Simulation summary

Crystal; Symmetry; Functional; Photon energy at which the direct absorption coefficient reaches 1 μm⁻¹ [eV]; Calculated excess of the optical onset over the energy gap [eV]; Photon energy at which the direct absorption coefficient reaches 10 μm⁻¹ [eV]; Direct contribution to the absorption coefficient at 589 nm [per μm]; Ideal solar cell efficiency for a 0.5 μm thick absorber with direct absorption only [%]
C17H15N3S2; P-1; r2SCAN+rVV10 shifted to the HSE06 gap; 3.78; 0.01; 3.87; 0.00; 0.3
Rb₂VF₅; P4/mmm, no. 123; r2SCAN+U shifted to the HSE06 gap; 6.21; 2.43; 6.24; 0.00; 0.0